First-principles data

Ir2NiGe4 in C2/m, No. 12 was studied in BEEF-vdW (remark: doubtful: it includes the strain energy of another functional's geometry), where its formation energy equals -0.19 eV per atom.
Within r²SCAN, a (010)-oriented LaYIrGa surface in Amm2, No. 38 (6.2 Å thin film) is found to have a work function φ of 3.12 eV.
Within rev-vdW-DF2, H_i⁰ in seligmannite CuPbAsS3 (24 atoms per supercell) is found to have a net spin magnetization integrated over the cell of 0.999 μ_B and a largest on-site spin moment of 0.282 μ_B.
Within r²SCAN, a (100)-oriented Sc2Ru3In surface in Cmmm, No. 65 (8.8 Å thin film) is found to have an average distance from each atom to its closest neighbor of 2.720 Å, an extent of the slab's atomic coordinates along the surface normal of 6.861 Å and a min. internuclear distance of 2.684 Å.
Within HSE, a (100)-oriented bismuth oxyselenide surface in C2/c, No. 15 (16.5 Å thin film) is found to have a surface energy per unit area of 0.12 J m-2.
Pt substituting for Ni in Ni3In in Pm-3m (1 in 24) was studied in HSE (remark: doubtful: the cells may be in different spin or electronic states, so their differences needn't come from the stated change), where its substitution energy equals -0.90 eV.
Within r²SCAN, Co3Pd3Ni in R3m is found to have a formation energy of 0.05 eV per atom.
Within HISS, Mn_Ti (site 2 of 3) in Ti3TaGa2N2 in P3m1, No. 156 (site fraction 1/12) (remark: doubtful: the cell isn't fully relaxed) is found to have a density of electronic states g(E) within roughly 0.4 eV on either side of the Fermi level of 0.290 states/eV per atom, a spin polarisation in the vicinity of the Fermi level of -10.31 %, a net spin magnetization integrated over the cell of 2.675 μ_B and a largest on-site spin moment of 4.046 μ_B.
Within HSE06+D3(BJ), P substituting for S (next to 3 Ta) in Ta2Sn3S2Se8 in P3m1 (1 in 6) is found to have a density of electronic states g(E) within roughly 0.4 eV on either side of the Fermi level of 0.227 states/eV per atom.
Ti6NbMoCo4 in I4/mmm, No. 139 was studied in DFT-LDA (remark: doubtful: it includes the strain energy of another functional's geometry), where its ΔH_mix relative to Ti3MoCo2 (P4/mmm) and Ti3NbCo2 (P4/mmm) equals 10.21 meV atom⁻¹.
Within r²SCAN+rVV10, BaPd2Al5 in Immm, No. 71 is found to have a formation energy of -0.63 eV per atom.
Within DFT-LDA, a (100)-oriented VAu3 surface in P4/nmm, No. 129 (9.3 Å thin film) is found to have a density of electronic states g(E) within roughly 0.2 eV on either side of the Fermi level of 0.478 states/eV per atom.
PbCdSn2S4 in C2/m was studied in CAM-B3LYP, where its theoretical bandgap energy equals 3.16 eV.
A sheet of Mg2CoBr6 in P-31m (2 layers) was studied in rev-vdW-DF2, where its magnetic moment per atom equals 0.33 μB/atom.
Within HSE, a (001)-oriented sodium copper trifluoride surface in Pnma, No. 62 (8.1 Å thin film) (remark: doubtful: the cells may differ in a second way, such as a distortion that only some of them made, so their differences needn't come from the stated change) is found to have a theoretical bandgap energy of 4.01 eV.
A film, in (110) orientation, of Ca2YZn3 (≈8 Å thick, Ca → Mg substitution at the outermost Ca sites) was studied in r²SCAN, where its density of electronic states g(E) within roughly 0.2 eV on either side of the Fermi level equals 0.599 states/eV per atom.
a (10-10)-oriented Ti3Ir2Zn3 surface in P-62m, No. 189 (6.0 Å thin film) was studied in PBEsol+DMFT, where its largest long-lived d-shell local moment in the paramagnetic state equals 0.287 μ_B, its maximum instantaneous local moment of a d shell equals 1.662 μ_B and its quasiparticle mass enhancement equals 1.203.
V_As⁰ (site 1 of 2) in Ga3NPAs in P3m1, No. 156 (36 atoms per supercell) was studied in DFT-LDA, where its largest on-site spin moment equals 0.299 μ_B.
Within GGA-PBEsol, MgZn2F6 in P-31m, No. 162 is found to have a lowest optical-branch frequency at the BZ center (negative for an imaginary mode) of 80.05 cm-1.
V_As⁰ in GaAl3N3As in P3m1, No. 156 (32 atoms per supercell) was studied in r²SCAN+SOC, where its density of electronic states g(E) within roughly 0.4 eV on either side of the Fermi level equals 0.132 states/eV per atom.
Within GGA-PBEsol, H_i⁰ in W2MnB2 in P4/mbm, No. 127 (30 atoms per supercell) (remark: not the ground state) is found to have a maximum displacement of a host atom from its unrelaxed position of 0.098 Å.
Zr3FeCu in C2/m was studied in HSE (remark: doubtful: it includes the strain energy of another functional's geometry), where its formation energy equals 0.18 eV per atom.
Cu_Ni in TiRuNiAl in F-43m, No. 216 (site fraction 1/8) was studied in HSE, where its density of electronic states g(E) within roughly 0.4 eV on either side of the Fermi level equals 0.478 states/eV per atom.
Within HSE, K2TiF5 in Immm, No. 71 is found to have a theoretical bandgap energy of 2.82 eV.